{"formula": "formation of the CH2CN⁺/F⁻ ion pair in electron collisions with free CH2FCN molecules", "case": "parent molecule: fluoroacetonitrile", "xc": "r2SCAN-D4//ωB97X-D3(BJ)", "remark": "not checked against measurements", "thermodynamic threshold (T = 0 K) [eV]": 11.10}
{"formula": "gas-phase dissociative ionization e⁻ + BH2(SMe) → BH(SMe)⁺ + H + 2 e⁻", "xc": "B2GP-PLYP-D3(BJ)//ωB97X-D3(BJ)", "remark": "not checked against measurements", "thermodynamic threshold (T = 0 K) [eV]": 11.42}
{"formula": "B(NH2)2⁺ + F + 2e⁻ channel in electron ionization of gaseous BF(NH2)2", "xc": "CCSD(T)//ωB97X-D3(BJ)", "remark": "not checked against measurements", "thermodynamic threshold (T = 0 K) [eV]": 13.05}
{"formula": "formation of the Mn(OH)2⁺/O⁻ ion pair in electron collisions with free MnO(OH)2 molecules", "xc": "B2GP-PLYP-D3(BJ)//ωB97X-D3(BJ)", "remark": "not checked against measurements; spin-contaminated", "thermodynamic threshold (T = 0 K) [eV]": 10.24}
{"formula": "electron-attachment-induced fragmentation of vapor-phase GaF2Br into GaFBr⁻ and neutral F", "xc": "r2SCAN-D4//ωB97X-D3(BJ)", "remark": "not checked against measurements", "thermodynamic threshold (T = 0 K) [eV]": 2.13}
{"formula": "gas-phase dissociative electron attachment e⁻ + SiMe2(NiPr2) → SiMe2⁻ + NiPr2", "xc": "PBE0-D3(BJ)//ωB97X-D3(BJ)", "remark": "not checked against measurements", "thermodynamic threshold (T = 0 K) [eV]": 2.30}
{"formula": "gas-phase dissociative ionization e⁻ + WO2Me → WO2 + CH3⁺ + 2 e⁻", "xc": "CCSD(T)//ωB97X-D3(BJ)", "remark": "not checked against measurements; some of this molecule's thresholds have a large triples correction", "thermodynamic threshold (T = 0 K) [eV]": 13.08}
{"formula": "gas-phase dissociative electron attachment e⁻ + HfCl4(NCMe) → HfCl3(NCMe) + Cl⁻", "case": "NCMe: acetonitrile", "xc": "B2GP-PLYP-D3(BJ)//ωB97X-D3(BJ)", "remark": "not checked against measurements", "thermodynamic threshold (T = 0 K) [eV]": 1.27}
{"formula": "the gas-phase dissociative electron attachment e⁻ + WF6(NHMe2) → WF5(NHMe2) + F⁻", "xc": "ωB97M-V//ωB97X-D3(BJ)", "remark": "not checked against measurements", "thermodynamic threshold (T = 0 K) [eV]": 0.46}
{"formula": "gas-phase dissociative ionization e⁻ + Hdmae → (CH3)2NCH2CH2⁺ (rearranged) + OH + 2 e⁻", "case": "parent molecule: 2-dimethylaminoethanol", "xc": "r2SCAN-D4//ωB97X-D3(BJ)", "thermodynamic threshold (T = 0 K) [eV]": 8.59}
{"formula": "F⁻ production by DEA to gas-phase MoOF with MoO as the neutral fragment", "xc": "ωB97M-V//ωB97X-D3(BJ)", "remark": "not checked against measurements", "thermodynamic threshold (T = 0 K) [eV]": 2.68}
{"formula": "H⁻ production by DEA to gas-phase NH2Cl with NHCl as the neutral fragment", "xc": "PBE0-D3(BJ)//ωB97X-D3(BJ)", "remark": "not checked against measurements", "thermodynamic threshold (T = 0 K) [eV]": 3.13}